{"formula": "amorphous Al₂O₃ with 7.2 OH/nm²", "case": "reaction WF6 → WF5* + F*, 1.11 nm² surface unit cell", "xc": "HSE06-D3(BJ)//r2SCAN+rVV10", "remark": "not checked against measurements; one patch of a glass that a learned potential made; other bonds change too; the slab has a lower form", "E(adsorbed products) − E(separated reactants) [eV]": -1.66}
{"formula": "the reaction SiH3SiHSiH3* → SiH3SiH* + SiH3* on Si-terminated ZrSi2(021) (axes c < a < b)", "xc": "r2SCAN+rVV10//rev-vdW-DF2", "remark": "not checked against measurements; a bond is so stretched that an adsorbate may be little more than its pieces", "reaction energy at infinite separation of the adsorbed species [eV]": -1.02}
{"formula": "H transfer from EtCp* to the Ni(111) surface to form cyclo[C(CHCH₃)CHCHCHCH]* and H*", "xc": "rev-vdW-DF2", "remark": "not checked against measurements", "reaction energy at infinite separation of the adsorbed species [eV]": -0.30}
{"formula": "the reaction Mo(cyclo[CCHCHCHCHCH])* → Mo* + cyclo[CCHCHCHCHCH]* on Mo(110)", "xc": "optB88-vdW//rev-vdW-DF2", "remark": "this method puts whole depositions too far uphill", "reaction energy at infinite separation of the adsorbed species [eV]": 0.53}
{"formula": "glassy TiO₂", "case": "reaction Ti-O + NH3 → Ti-NH2 + H-O of one molecule with one Ti-O bond, breaking one 1.78 Å bond, chosen for its low saddle-point energy, between an attacked Ti with 5 O ligands and a leaving O linking 2 Ti at an angle of 131°", "xc": "rev-vdW-DF2 on r2SCAN+rVV10 geometries", "remark": "the same calculation in r2SCAN+rVV10 missed its lab check on reaction energies; a learned potential made the glass; other bonds change too; the search is unsure in glasses with a metal; the attacked bond doesn't fully break", "reaction energy ΔE referenced to the isolated molecule and the bare glass, negative if favorable [eV]": 0.08}
{"formula": "surface reaction CH₃C(C)CHC(CH)CH₃(ads) + O(ads) → CH₃C(CH)CHC(C)CH₂(ads) + OH(ads) on Ru(101̄5)", "xc": "optB88-vdW//rev-vdW-DF2", "remark": "not checked against measurements", "reaction energy at infinite separation of the adsorbed species [eV]": -0.10}
{"formula": "OH-terminated a-MoO₃ (4.1 OH/nm²) as a model for molybdenum native oxide", "case": "reaction [C4H9S]* + HfCl4 → Cl* + [C4H9S]HfCl3 at a full inhibitor layer of butanethiol (bound by BuSH + OH* → C4H9S* + H2O; 4.1 per nm²), less one molecule per cell,, 1.46 nm² surface unit cell", "xc": "rev-vdW-DF2//r2SCAN+rVV10", "remark": "not checked against measurements; one patch of a glass that a learned potential made", "E(separated products) − E(separated reactants) [eV]": 0.73}
{"formula": "the reaction CH3C* → CH2C* + H* on Ir(211)", "xc": "rev-vdW-DF2", "remark": "not checked against measurements", "reaction energy at infinite separation of the adsorbed species [eV]": -0.16}
{"formula": "non-crystalline SiO₂ with 1 mol of OH per 6 mol of Si (simulation cell Si₃₆O₇₅H₆)", "case": "reaction Si-OH + HCl → Si-Cl + H2O of one molecule with one Si-OH bond, one representative site: d(Si–O) = 1.62 Å, ∠Si–O–H = 115°, attacked Si neighbors 4 O, leaving O neighbors 1 H + 1 Si", "xc": "r2SCAN+rVV10", "remark": "this method missed its lab check on reaction energies; the glass is a bond-switching model", "overall reaction energy from the separated molecule and glass to the reacted glass and gaseous by-product (negative if exothermic) [eV]": 0.31}
{"formula": "the reaction PtCl2(CO)2* → PtCl2(CO)* + CO* on Si-terminated PtSi(011) (axes b < a < c)", "xc": "RPBE//rev-vdW-DF2", "remark": "this method puts whole depositions too far uphill; a pose with a barely broken bond is lower", "reaction energy at infinite separation of the adsorbed species [eV]": -1.12}
{"formula": "a-Si₃N₄ with an areal density of 4.3 per nm² for NH₂ and 4.3 per nm² for NH", "case": "reaction [C4H11O3Si]* + Mo(CO)6 → [C4H11O3Si]Mo(CO)5* + CO at a full inhibitor layer of butyltrihydroxysilane (bound by Si(nBu)(OH)3 + NH2* → SiC4H11O3* + NH3; 3.4 per nm²), less one molecule per cell,, 1.16 nm² surface unit cell", "xc": "HSE06-D3(BJ)//r2SCAN+rVV10", "remark": "not checked against measurements; its edge-sharing tetrahedra may be unusually reactive; one patch of a glass that a learned potential made; the reference layer relaxed to a lower form; the slab has a lower form", "E(adsorbed products) − E(separated reactants) [eV]": 0.10}
{"formula": "clean p(2×2)-reconstructed Si(100) surface with buckled dimers", "case": "etch step (*Si)2(*SiCl)SiCl → the surface without it + SiCl2(g) (SiCl2 leaving, with its neighbour's Cl; once the site has reacted with 1 Cl2), surface unit cell of 1.18 nm²", "xc": "rev-vdW-DF2//r2SCAN+rVV10", "remark": "not checked against measurements; for the first to leave a perfect terrace; it's only for a move to another site", "E_rxn to the adsorbed product state [eV]": 2.40}
{"formula": "elementary step CH₂C* → CHC* + H* on the N-terminated (101̄1) surface of ε-phase TaN", "xc": "RPBE//rev-vdW-DF2", "remark": "not checked against measurements", "reaction energy at infinite separation of the adsorbed species [eV]": -0.18}
{"formula": "α-cristobalite SiO2(101) with 4.9 single silanols per nm²", "case": "reaction O-H* + HfCl4 → O-HfCl3* + HCl, 1.63 nm² cell", "xc": "ωB97M-V//r2SCAN+rVV10", "remark": "not checked against measurements", "E(adsorbed products) − E(separated reactants) [eV]": -0.79, "E(separated products) − E(separated reactants) [eV]": -0.56, "energy of the separated products relative to the separated reactants, with surface annealing [eV]": -0.71, "desorption energy of the gaseous by-product [eV]": 0.23}
{"formula": "otherwise H-covered Si(001)-2×1, with its top two layers of Ge", "case": "reaction Cl* + H* → HCl(g) (recombinative desorption) at neighbouring atoms of two dimers in one row (Ge-Cl and Ge-H), surface cell area 2.36 nm²", "xc": "rev-vdW-DF2//r2SCAN+rVV10", "remark": "not checked against measurements", "reaction energy ΔE_r to the isolated products [eV]": 1.99, "reaction energy ΔE before by-product desorption, products adsorbed [eV]": 1.67, "desorption energy of the gaseous product [eV]": 0.32}
{"formula": "C4* (star) → CCC* + C* on CoSi₂(111) (Si-terminated)", "case": "star-C4: three bare carbon atoms around a fourth", "xc": "optB88-vdW//rev-vdW-DF2", "remark": "not checked against measurements; the surface itself rearranges", "reaction energy at infinite separation of the adsorbed species [eV]": 0.14}